formula; space group; case; method; avg. 1NN radial relaxation around the defect (+ outward, − inward) [Å]; greatest distance moved by any host atom [Å]
InGa7As8; P1, No. 1; neutral Ga vacancy (V_Ga) (site 6 of 7), periodic cell with 32 atoms; DFT (PBEsol); -0.267; 0.310